| Crystal | Symmetry | System | Theory | Remark | Formation energy [eV] |
|---|---|---|---|---|---|
| tetragonal AlSb | #119 | neutral antimony-on-aluminum antisite defect (Sb_Al), Al-rich chemical potentials, 54 atoms per supercell, biaxial ε_∥ = +1.6% in (001) | PBEsol | doubtful | 1.75 |
| orthorhombic Cd7HgSe6Te2 | #38 | neutral vacant selenium site (Va_Se) (site 4 of 4), 32-atom simulation cell, with respect to the elemental phases | r²SCAN+D3(BJ)-ATM | doubtful: it includes the strain energy of another functional's geometry | 2.91 |
| orthorhombic GaAl3Sb2As2 | #38 | neutral antimony-on-aluminum antisite defect (Sb_Al) (site 2 of 2), 32-atom simulation cell, with respect to the elemental phases | PET-OMat-S (machine-learned potential) | - | 1.75 |
| cubic LiCdPtSn | #216 | neutral tin-on-platinum antisite defect (Sn_Pt), 32-atom simulation cell, with respect to the elemental phases | r²SCAN | - | 2.75 |
| orthorhombic BiSeI | #62 | neutral selenium self-interstitial (Se_i), 24-atom simulation cell, with respect to the elemental phases | r²SCAN+D3(BJ) | - | 1.45 |
| orthorhombic ordered Mg0.75Zn0.25F2 | #71 | neutral vacant fluorine site (Va_F) (site 1 of 3), 36-atom simulation cell, with respect to the elemental phases | PBEsol | - | 6.78 |
| Ti3Al5 | Pmmm | neutral Al vacancy (site 3 of 4), 32-atom cell, Al-rich | PBEsol | - | 1.93 |
| LaYTa2O8 | P2 | neutral Ta interstitial, 24-atom cell, from the pure elements | vdW-DF-cx | doubtful: it includes the strain energy of another functional's geometry | 4.46 |